Computed values

1. BSc2SeSi in P-6m2, spin-orbit: if heavy: phonons alone in r2SCAN, at 300 K phonon-limited electrical resistivity at 300 K (r2SCAN, including any spin-orbit correction) 14.14 μΩ-cm, electronic mean free path ℓ at T = 300 K from r²SCAN, with any spin–orbit coupling correction included 11.5 nm
2. MgRhScSn in F-43m, (100) surface plane: PBEsol specific surface energy 1.0 J/m²